DFT-r2SCAN run on IrZnIn (Pmmm) finished: calculated band gap Eg = 0.00 eV
r2SCAN+rVV10 run on Bi2MgO5 (Pbca) finished: total magnetic moment per atom = 0.00 μB per atom